DFT results

Crystal & System & Theory & Remark & ΔE$_{B}$(Hf 4f7/2) relative to the substrate line [eV] \\
\hline
amorphous HfO2 with 6.7 OH per nm² & surface Hf atom (bonded to 6 O, and to O of the adsorbate; 3.1 Å below the adsorbate-free surface's top heavy atom) beside the adsorbed product of the step O-H* + AlMe2(OiPr) → O-AlMe(OiPr)* + CH4, coverage 0.84 per nm² & HSE06 ΔSCF on r2SCAN+rVV10 geometries & its lab check passed, but had no case like this; one small patch, and a learned potential made the glass; the product may have lower forms; less sure for a transition metal in a compound & 0.61 \\